Computed values

HSE run on Tl2SeCl2Br4 (101) in I4/m, thickness t = 5.8 Å finished: calculated energy band gap = 2.80 eV
r²SCAN run on TaPd2Zn (110) in P4/mmm, thickness t = 4.0 Å finished: calculated energy band gap = 0.00 eV
HSE12s run on Ba2Ca3Ag2 in C2/m, (001) surface, 8.8 Å film finished: calculated energy band gap = 0.00 eV
mBEEF run on ZrSeTe in P63mc, two-dimensional crystal, 1 ML finished: calculated energy band gap = 0.18 eV